DFT results

We ran PBEsol ΔSCF on r²SCAN+rVV10 geometries on a Cl atom (in C2H6ClSi; bonded to Si; accepting 2 H bonds from O) of the adsorbed product of the step O-H* + SiMe3Cl → O-SiMe2Cl* + CH4 on hydroxylated α-cristobalite SiO2(101) (single silanols, 4.9 OH/nm²) (surface concentration Γ = 0.61 nm⁻²) (remark: its lab check passed, but had no case like this; the product may have lower forms) and found that its EB(Cl 2p3/2) (adsorbate-free surface E_vac = 0, calibrated to one experimental line) is 205.87 eV. We ran rev-vdW-DF2 on the band of the rock of CH3 bonded to N (mixed with the antisymmetric N-C stretch of CH3 bonded to N; the 3rd highest in wavenumber of 4 such; 2 modes per cell) at the reacting site after the step Hf(NMe2)4 → Hf(NMe2)3* + NMe2* on bare Ru(0001) (1.0 nm² cell) (remark: such values missed their lab check in r2SCAN+rVV10; the product may have lower forms) and found that its harmonic vibrational frequency (intensity-weighted average) is 1006 cm^-1. When an N atom (bonded to 2 C) of intact adsorbed 1,2,4-triazole on adsorbate-free Cu (111) facet (surface concentration Γ = 1.14 nm⁻²) is calculated with RPBE ΔSCF on r²SCAN+rVV10 geometries (remark: its lab check passed, but had no case like this; a charge-transfer final state, so the main line may lie higher), the N 1s BE (vs. EF, one-point calibration to experiment) is 399.25 eV. We ran PBEsol on r²SCAN geometries on interstitial Ti in amorphous Ti42Si8N50 (atom relaxed after insertion at the largest voids, unweighted mean over sites) (remark: the same calculation in r2SCAN missed its lab check; a learned potential made the glass; single hops understate the barrier to diffusion) and found that its lowest hopping barrier (single jump) is 1.52 eV and its saddle-point energy of the lowest-barrier hop relative to bulk Ti is -0.53 eV. When rock-salt AlN doped with 8.33 at.% Y (cation basis) (no applied stress, one SQS realization with cell contents Al44Y4N48) is calculated with DFT-PBEsol (remark: the same calculation in HSE06 missed its lab check), the calculated energy band gap (counting any defect levels) is 2.84 eV. We ran DFT-PBEsol on antipolar Pbca-HfO2 with 6.25% of the host cations replaced by bismuth and 1.56% of the oxygen sites left vacant to compensate (no applied stress, one SQS realization with cell contents Hf30Bi2O63) (remark: not checked against measurements) and found that its calculated energy band gap (counting any defect levels) is 2.51 eV. When a supported Ru_4 cluster on bare IrO2(110) (not reacted with the substrate) is calculated with RPBE (remark: the same calculation in r2SCAN+rVV10 missed its lab check; the thin slab distorts), the energy of the heaped or upright form less the flat-lying form is 1.13 eV. We ran ωB97M-V//PBE0-D3(BJ) on the gas-phase reaction Ir(thd)(CO)2 + H2 → IrH(CO)2 + Hthd (thd: 2,2,6,6-tetramethyl-3,5-heptanedionato) (remark: not checked against measurements; the saddle lies below the separated products; oxidative addition wasn't searched) and found that its one-step barrier height in enthalpy at 298 K with respect to the free reactants is 131.8 kJ/mol, its one-step free-energy barrier at T = 298 K and p = 1 bar, measured from the isolated reactants is 161 kJ/mol, its one-step free-energy barrier at T = 500 K and p = 1 bar, measured from the isolated reactants is 183 kJ/mol and its one-step free-energy barrier at T = 700 K and p = 1 bar, measured from the isolated reactants is 206 kJ/mol.